Within MS0, Mg2La3Ag in P4/mmm is found to have a formation enthalpy of -0.2 eV/atom.